{"compound": "bixbyite In2O3", "space_group": "Ia-3", "system": "interstitial H", "method": "r²SCAN", "remark": "may include the filling of a band", "binding energy of a single interstitial H atom [eV]": -0.40}
{"compound": "TaNb2B4", "space_group": "Immm, #71", "system": "H_i center", "method": "r²SCAN", "binding energy of a single interstitial H atom [eV]": -0.86, "effective volume of one added hydrogen atom [Å3]": 2.3, "change in the cell's net magnetic moment due to a single hydrogen interstitial [μ_B]": 0.00}
{"compound": "Sr2Ni2Cu15", "space_group": "R-3m", "system": "interstitial H", "method": "r²SCAN", "binding energy of a single interstitial H atom [eV]": 0.10, "effective volume of one added hydrogen atom [Å3]": 1.4, "change in the cell's net magnetic moment due to a single hydrogen interstitial [μ_B]": 0.00}
{"compound": "Zr3Zn2O", "space_group": "P4132, #213", "system": "H_i center", "method": "r²SCAN", "binding energy of a single interstitial H atom [eV]": 0.41, "effective volume of one added hydrogen atom [Å3]": 3.4, "change in the cell's net magnetic moment due to a single hydrogen interstitial [μ_B]": -0.30}
{"compound": "ZrMoN", "space_group": "P4/nmm, #129", "system": "H_i center", "method": "r²SCAN", "binding energy of a single interstitial H atom [eV]": 0.05, "effective volume of one added hydrogen atom [Å3]": 2.0, "change in the cell's net magnetic moment due to a single hydrogen interstitial [μ_B]": 0.00}
{"compound": "Hf5Si3", "space_group": "P63/mcm", "system": "interstitial H", "method": "r²SCAN", "binding energy of a single interstitial H atom [eV]": 0.31, "effective volume of one added hydrogen atom [Å3]": -0.1, "change in the cell's net magnetic moment due to a single hydrogen interstitial [μ_B]": 0.00}
{"compound": "PrPt2", "space_group": "Fd-3m", "system": "interstitial H", "method": "r²SCAN", "remark": "4f moments left out", "binding energy of a single interstitial H atom [eV]": -0.43, "effective volume of one added hydrogen atom [Å3]": 5.0, "change in the cell's net magnetic moment due to a single hydrogen interstitial [μ_B]": 0.00}
{"compound": "Sc3RhO", "space_group": "Cmcm, #63", "system": "H_i center", "method": "r²SCAN", "binding energy of a single interstitial H atom [eV]": 0.89, "effective volume of one added hydrogen atom [Å3]": 1.5, "change in the cell's net magnetic moment due to a single hydrogen interstitial [μ_B]": 0.00}
{"compound": "KPd5As3", "space_group": "Cmcm, #63", "system": "H_i center", "method": "r²SCAN", "remark": "in a cell of 36 atoms", "binding energy of a single interstitial H atom [eV]": -0.17, "effective volume of one added hydrogen atom [Å3]": 3.1}
{"compound": "Pd2AuBi", "space_group": "Fm-3m, #225", "system": "H_i center", "method": "r²SCAN", "binding energy of a single interstitial H atom [eV]": -0.62, "effective volume of one added hydrogen atom [Å3]": 6.2, "change in the cell's net magnetic moment due to a single hydrogen interstitial [μ_B]": 0.00}
{"compound": "HfNbO4", "space_group": "I41md", "system": "interstitial H", "method": "r²SCAN", "binding energy of a single interstitial H atom [eV]": -0.84, "effective volume of one added hydrogen atom [Å3]": -4.5, "change in the cell's net magnetic moment due to a single hydrogen interstitial [μ_B]": 3}
{"compound": "Bi10Te3", "space_group": "R-3m", "system": "interstitial H", "method": "r²SCAN", "binding energy of a single interstitial H atom [eV]": -1.09, "effective volume of one added hydrogen atom [Å3]": 2.8, "change in the cell's net magnetic moment due to a single hydrogen interstitial [μ_B]": 0.00}